- AlB2-type zirconium diboride [P6/mmm], Gd_{Zr} defect, on 1 of 8 sublattice sites: HSE average DOS within approximately ±0.4 eV of the Fermi level 0.092 states/eV per atom, degree of spin polarisation around E_F -4.93 %, total spin moment m_s of the cell 7.122 μB, largest single-site spin moment (m_max) 6.959 μB